First-principles data

[HSE06 on r²SCAN geometries] amorphous In-Ga-Zn oxide (In:Ga:Zn = 4:1:1), O atom (bonded to 2 In and 1 Ga; 3.36 Å from the defect) at interstitial H (charge +1; as a hydroxyl; nearest metals Zn at 2.4 Å, Ga at 2.5 Å, In at 2.6 Å, In at 2.8 Å and In at 2.9 Å) (remark: such values missed their lab check; a learned potential made the glass): ¹⁷O QCC (C_Q) = 6.03 MHz
[HSE06 on r²SCAN geometries] amorphous indium gallium zinc oxide with an atomic ratio of In:Ga:Zn = 1:2:1, O atom (bonded to 2 Ga and 1 Zn; 3.72 Å from the defect) at an O vacancy with two H 2.2 and 4.7 Å away (charge +2; as one H on metal and a hydroxyl; the missing O was bonded to 2 In, 1 Ga and 1 Zn; the metals nearest to the vacant site are Zn at 2.0 Å, Ga at 2.1 Å, In at 2.5 Å, In at 2.9 Å and Ga at 3.2 Å) (remark: such values missed their lab check; a learned potential made the glass): ¹⁷O QCC (C_Q) = 5.68 MHz
[r²SCAN] amorphous indium zinc oxide with an atomic In:Zn ratio of 5:1, O atom (bonded to 2 In and 2 Zn; 2.82 Å from the defect) at an O vacancy (charge 0; the missing O was bonded to 3 In and 1 Zn; nearest metals In at 2.1 Å, Zn at 2.1 Å, In at 2.1 Å, In at 2.4 Å and In at 3.8 Å) (remark: such values missed their lab check; a learned potential made the glass; it may ionize in a larger cell): ¹⁷O QCC (C_Q) = 3.80 MHz, asymmetry parameter of the nuclear quadrupole interaction = 0.56
[HSE06 on r²SCAN geometries] amorphous indium gallium zinc oxide with an atomic ratio of In:Ga:Zn = 2:1:3, O atom (bonded to 1 In and 2 Ga; 3.27 Å from the defect) at interstitial H (charge -1; as a hydroxyl; nearest metals Zn at 2.4 Å, Ga at 2.4 Å, Zn at 2.4 Å, Zn at 2.7 Å and Ga at 3.1 Å) (remark: such values missed their lab check; a learned potential made the glass; it may ionize in a larger cell; metals trap two of the electrons, and in HSE06 such forms are almost never as stable as charge +1): ¹⁷O QCC (C_Q) = 4.89 MHz
[r²SCAN] amorphous indium gallium oxide with an atomic In:Ga ratio of 2:1, O atom (bonded to 2 In and 2 Ga; 3.91 Å from the defect) at an O vacancy holding two H (charge +2; as one H on metal and a hydroxyl; the missing O was bonded to 4 In; nearest metals In at 2.1 Å, In at 2.2 Å, In at 2.5 Å, In at 2.6 Å and Ga at 3.6 Å) (remark: such values missed their lab check; a learned potential made the glass): ¹⁷O QCC (C_Q) = -2.79 MHz, asymmetry parameter of the nuclear quadrupole interaction = 0.17
[r²SCAN with semicore states] amorphous indium zinc oxide with an atomic In:Zn ratio of 1:5, O atom (bonded to 4 Zn at 1.88 to 2.13 Å), quenched sample no. 4, free of defects (remark: such values missed their lab check; a learned potential made the glass): ¹⁷O QCC (C_Q) = 3.59 MHz
[HSE06 on r²SCAN geometries] amorphous indium gallium oxide with an atomic In:Ga ratio of 3:1, O atom (bonded to 4 In; 1.82 Å from the defect) at interstitial H (charge -1; as a hydroxyl; nearest metals In at 2.6 Å, In at 2.6 Å, In at 2.7 Å, In at 2.7 Å and In at 3.1 Å) (remark: such values missed their lab check; a learned potential made the glass; metals trap two of the electrons, and in HSE06 such forms are almost never as stable as charge +1; includes a lasting rearrangement of the glass): ¹⁷O QCC (C_Q) = -2.84 MHz
[HSE06 on r²SCAN geometries] amorphous In-Ga-Zn oxide (In:Ga:Zn = 1:3:2), O atom (bonded to 1 Ga and 3 Zn; 3.95 Å from the defect) at an O vacancy holding one H (charge +1; as H on metal; the missing O was bonded to 2 Ga and 1 Zn; nearest metals Ga at 1.8 Å, Zn at 2.0 Å, Ga at 2.8 Å, Zn at 3.3 Å and Ga at 3.5 Å) (remark: such values missed their lab check; a learned potential made the glass; includes a lasting rearrangement of the glass): ¹⁷O QCC (C_Q) = -1.91 MHz
[r²SCAN] amorphous indium zinc oxide with an atomic In:Zn ratio of 1:2, O atom (bonded to 2 In and 2 Zn; 3.45 Å from the defect) at an O vacancy (charge 0; the missing O was bonded to 1 In and 3 Zn; nearest metals Zn at 1.6 Å, In at 1.6 Å, Zn at 2.2 Å, Zn at 2.8 Å and In at 3.3 Å) (remark: such values missed their lab check; a learned potential made the glass; it may ionize in a larger cell): ¹⁷O QCC (C_Q) = 1.59 MHz, asymmetry parameter of the nuclear quadrupole interaction = 0.52
[r²SCAN] amorphous gallium zinc oxide with an atomic Ga:Zn ratio of 1:5, O atom (bonded to 1 Ga and 3 Zn; 3.12 Å from the defect) at an O vacancy holding two H (charge 0; as two H on metals; the missing O was bonded to 4 Zn; nearest metals Zn at 1.6 Å, Zn at 2.1 Å, Zn at 2.1 Å, Zn at 2.7 Å and Zn at 3.5 Å) (remark: such values missed their lab check; a learned potential made the glass; includes a lasting rearrangement of the glass): ¹⁷O QCC (C_Q) = -2.50 MHz, asymmetry parameter of the nuclear quadrupole interaction = 0.68
[r²SCAN with semicore states] amorphous gallium zinc oxide with an atomic Ga:Zn ratio of 2:1, O atom (bonded to 2 Ga and 2 Zn at 1.88 to 2.26 Å), quenched sample no. 4, free of defects (remark: such values missed their lab check; a learned potential made the glass): ¹⁷O QCC (C_Q) = 1.95 MHz
[r²SCAN with semicore states] non-crystalline Ga2O3, O atom (bonded to 4 Ga at 1.83 to 2.03 Å), quenched sample no. 6, free of defects (remark: such values missed their lab check; a learned potential made the glass): ¹⁷O QCC (C_Q) = -2.04 MHz
[HSE06 on r²SCAN geometries] amorphous indium gallium zinc oxide with an atomic ratio of In:Ga:Zn = 2:3:1, O atom (bonded to 1 In and 2 Ga; 3.10 Å from the defect) at an O vacancy with one H 2.1 Å away (charge -1; as H on metal; the missing O was bonded to 1 In and 2 Ga; the metals nearest to the vacant site are Ga at 1.6 Å, Ga at 1.6 Å, In at 2.3 Å, Ga at 3.5 Å and Ga at 3.8 Å) (remark: such values missed their lab check; a learned potential made the glass; metals trap two of the electrons, and in HSE06 such forms are almost never as stable as charge +1): ¹⁷O QCC (C_Q) = 5.91 MHz
[r²SCAN] amorphous indium zinc oxide with an atomic In:Zn ratio of 2:1, O atom (bonded to 4 In; to 3 In and 1 Zn without the defect; 2.08 Å from the defect) at an O vacancy holding one H (charge +1; as H on metal; the missing O was bonded to 3 In; nearest metals In at 2.1 Å, In at 2.2 Å, In at 2.5 Å, Zn at 3.1 Å and Zn at 3.1 Å) (remark: such values missed their lab check; a learned potential made the glass): ¹⁷O QCC (C_Q) = 3.33 MHz, asymmetry parameter of the nuclear quadrupole interaction = 0.38
[r²SCAN] amorphous indium gallium oxide with an atomic In:Ga ratio of 1:5, O atom (bonded to 3 Ga; 3.12 Å from the defect) at an O vacancy (charge 0; the missing O was bonded to 3 Ga; nearest metals Ga at 1.5 Å, Ga at 1.6 Å, Ga at 2.3 Å, In at 3.5 Å and Ga at 3.7 Å) (remark: such values missed their lab check; a learned potential made the glass): ¹⁷O QCC (C_Q) = 6.06 MHz, asymmetry parameter of the nuclear quadrupole interaction = 0.72
[HSE06 on r²SCAN geometries] amorphous gallium zinc oxide with an atomic Ga:Zn ratio of 1:2, O atom (bonded to 3 Zn; 1.72 Å from the defect) at interstitial H (charge +1; as a hydroxyl; nearest metals Ga at 2.4 Å, Zn at 2.4 Å, Zn at 2.5 Å, Zn at 2.9 Å and Zn at 3.0 Å) (remark: such values missed their lab check; a learned potential made the glass; includes a lasting rearrangement of the glass): ¹⁷O QCC (C_Q) = 3.03 MHz
[r²SCAN with semicore states] amorphous indium gallium zinc oxide with an atomic ratio of In:Ga:Zn = 1:4:1, O atom (bonded to 3 In and 1 Ga at 1.83 to 2.48 Å), quenched sample no. 4, free of defects (remark: such values missed their lab check; a learned potential made the glass): ¹⁷O QCC (C_Q) = -2.57 MHz
[LAK on r²SCAN geometries] amorphous indium gallium zinc oxide with an atomic ratio of In:Ga:Zn = 1:1:2, O atom (bonded to 1 In, 1 Ga and 1 Zn at 1.82 to 2.12 Å), quenched sample no. 8, free of defects (remark: such values missed their lab check; a learned potential made the glass): ¹⁷O QCC (C_Q) = 4.93 MHz
[r²SCAN with semicore states] amorphous indium gallium oxide with an atomic In:Ga ratio of 1:2, O atom (bonded to 1 In and 3 Ga at 1.85 to 2.46 Å), quenched sample no. 5, free of defects (remark: such values missed their lab check; a learned potential made the glass; the sign means little, as η is near 1): ¹⁷O QCC (C_Q) = -4.19 MHz
[LAK on r²SCAN geometries] amorphous In-Ga-Zn oxide (In:Ga:Zn = 3:2:1), O atom (bonded to 2 In and 1 Zn; to 2 In and 2 Zn without the defect; 2.53 Å from the defect) at an O vacancy holding one H (charge +1; as H on metal; the missing O was bonded to 1 In, 1 Ga and 2 Zn; nearest metals Ga at 1.9 Å, Zn at 2.3 Å, In at 2.5 Å, Zn at 2.6 Å and Ga at 3.2 Å) (remark: such values missed their lab check; a learned potential made the glass; includes a lasting rearrangement of the glass): ¹⁷O QCC (C_Q) = 4.73 MHz
[HSE06 on r²SCAN geometries] amorphous gallium zinc oxide with an atomic Ga:Zn ratio of 1:1, O atom (bonded to 1 Ga and 2 Zn; 3.28 Å from the defect) at an O vacancy holding one H (charge +1; as H on metal; the missing O was bonded to 1 Ga and 3 Zn; nearest metals Zn at 1.9 Å, Zn at 1.9 Å, Ga at 2.0 Å, Zn at 2.4 Å and Zn at 3.7 Å) (remark: such values missed their lab check; a learned potential made the glass): ¹⁷O QCC (C_Q) = 2.68 MHz
[HSE06 on r²SCAN geometries] amorphous indium gallium zinc oxide with an atomic ratio of In:Ga:Zn = 2:1:1, O atom (bonded to 4 In; 3.39 Å from the defect) at interstitial H (charge -1; as H on metal; nearest metals In at 1.8 Å, In at 2.1 Å, In at 2.8 Å, Ga at 3.1 Å and In at 3.2 Å) (remark: such values missed their lab check; a learned potential made the glass; usually not the lowest form at this charge): ¹⁷O QCC (C_Q) = -2.67 MHz
[HSE06 on r²SCAN geometries] amorphous indium gallium zinc oxide with an atomic ratio of In:Ga:Zn = 10:1:1, O atom (bonded to 3 In; 3.72 Å from the defect) at interstitial H (charge +1; as a hydroxyl; nearest metals In at 2.8 Å, In at 2.9 Å, In at 2.9 Å, In at 3.0 Å and In at 3.0 Å) (remark: such values missed their lab check; a learned potential made the glass; includes a lasting rearrangement of the glass): ¹⁷O QCC (C_Q) = 5.05 MHz
[LAK on r²SCAN geometries] InGaZnO4 (amorphous, low density, 5.24 g/cm³), O atom (bonded to 2 In and 1 Ga; to 2 In, 1 Ga and 1 Zn without the defect; 3.59 Å from the defect) at an O vacancy with one H 2.4 Å away (charge -1; as H on metal; the missing O was bonded to 1 Ga and 2 Zn; the metals nearest to the vacant site are Zn at 1.5 Å, Ga at 1.6 Å, Zn at 1.6 Å, Zn at 3.5 Å and Ga at 3.6 Å) (remark: such values missed their lab check; a learned potential made the glass; metals trap two of the electrons, and in HSE06 such forms are almost never as stable as charge +1): ¹⁷O QCC (C_Q) = 3.94 MHz
[LAK on r²SCAN geometries] amorphous indium gallium zinc oxide with an atomic ratio of In:Ga:Zn = 2:1:2, O atom (bonded to 3 In and 1 Zn at 1.96 to 2.63 Å), quenched sample no. 6, free of defects (remark: such values missed their lab check; a learned potential made the glass): ¹⁷O QCC (C_Q) = 4.61 MHz
[LAK on r²SCAN geometries] amorphous In-Zn oxide (In:Zn = 1:3), O atom (neighbours Zn at 1.92 Å (which has 4 O), Zn at 1.95 Å (3 O), Zn at 1.98 Å (4 O), Zn at 2.05 Å (4 O); 2.71 Å from the defect) at an O vacancy (charge 0; the missing O was bonded to 1 In and 3 Zn; nearest metals Zn at 1.5 Å, Zn at 1.5 Å, In at 2.1 Å, Zn at 2.5 Å and Zn at 3.0 Å) (remark: such values missed their lab check; a learned potential made the glass; it may ionize in a larger cell): ¹⁷O QCC (C_Q) = 2.86 MHz, asymmetry parameter of the nuclear quadrupole interaction = 0.27
[r²SCAN with semicore states] amorphous In-Ga-Zn oxide (In:Ga:Zn = 5:1:6), O atom (bonded to 2 In and 2 Zn at 1.98 to 2.35 Å), defect-free, quenched sample 7 (remark: such values missed their lab check; a learned potential made the glass): ¹⁷O QCC (C_Q) = 2.23 MHz
[r²SCAN] amorphous Ga-Zn oxide (Ga:Zn = 5:1), O atom (bonded to 3 Ga; 2.74 Å from the defect) at interstitial H (charge -1; as H on metal; nearest metals Ga at 1.7 Å, Ga at 1.9 Å, Ga at 2.7 Å, Ga at 3.3 Å and Ga at 3.4 Å) (remark: such values missed their lab check; a learned potential made the glass; usually not the lowest form at this charge): ¹⁷O QCC (C_Q) = 6.16 MHz, asymmetry parameter of the nuclear quadrupole interaction = 0.11
[HSE06 on r²SCAN geometries] non-crystalline In2O3, O atom (bonded to 4 In; 3.48 Å from the defect) at interstitial H (charge -1; as a hydroxyl; nearest metals In at 2.5 Å, In at 2.7 Å, In at 2.9 Å, In at 2.9 Å and In at 3.1 Å) (remark: such values missed their lab check; a learned potential made the glass; the structure isn't a minimum in HSE06; it may ionize in a larger cell; metals trap two of the electrons, and in HSE06 such forms are almost never as stable as charge +1): ¹⁷O QCC (C_Q) = 2.94 MHz
[HSE06 on r²SCAN geometries] amorphous In-Ga-Zn oxide (In:Ga:Zn = 3:1:1), O atom (neighbours Zn at 1.85 Å (which has 4 O), Zn at 1.95 Å (4 O), In at 2.15 Å (5 O); 2.55 Å from the defect) at interstitial H (charge -1; as H on metal; nearest metals Zn at 1.6 Å, In at 1.9 Å, In at 2.3 Å, Zn at 3.0 Å and Zn at 3.5 Å) (remark: such values missed their lab check; a learned potential made the glass; usually not the lowest form at this charge): ¹⁷O QCC (C_Q) = 4.97 MHz, asymmetry parameter of the nuclear quadrupole interaction = 0.34